DFT results

1. C2H5CuINS in #159: r²SCAN+rVV10 electron effective mass 1.10 m₀
2. Ba-Cu-Ga-Sn compound Ba2CuGa3Sn4 in #115: r2SCAN D(EF) 0.33 per eV per atom
3. NbVRu2Sb2 in Pm: r2SCAN Nb 4d electron count per atom (filled states) 4.1, niobium 4d band centre (filled states only, valence band top at zero) -2.24 eV, V 3d electron count per atom (filled states) 3.8, vanadium 3d band centre (filled states only, valence band top at zero) -1.48 eV, Ru 4d electron count per atom (filled states) 7.5, ruthenium 4d band centre (filled states only, valence band top at zero) -2.51 eV
4. C7H6INO4S in #14: r²SCAN+rVV10 N 2p electron count per atom (filled states) 3.5, nitrogen 2p band centre (filled states only, valence band top at zero) -4.14 eV, S 3p electron count per atom (filled states) 1.5, sulfur 3p band centre (filled states only, valence band top at zero) -7.37 eV, I 5p electron count per atom (filled states) 4.6, iodine 5p band centre (filled states only, valence band top at zero) -1.29 eV
5. La-Cu-Al compound LaCu11Al in #12: r2SCAN real part of the relative permittivity at 633 nm -13, Im(ε) at 633 nm 14
6. MAB phase Mo2AlB2: r2SCAN Mo 4d electron count per atom (filled states) 5.4, centre of gravity of the occupied Mo 4d states with respect to the Fermi energy -3.06 eV, Al 3p electron count per atom (filled states) 1.9, centre of gravity of the occupied Al 3p states with respect to the Fermi energy -4.06 eV, B 2p electron count per atom (filled states) 2.4, centre of gravity of the occupied B 2p states with respect to the Fermi energy -5.34 eV
7. LiAlBr4 in P-42c: r²SCAN+rVV10 Al 3p electron count per atom (filled states) 1.6, Br 4p electron count per atom (filled states) 5.4, bromine 4p band centre (filled states only, valence band top at zero) -1.37 eV
8. Ag3SbSe4 in Pmn21: r²SCAN+rVV10 volume per atom 26.1 Å³ per atom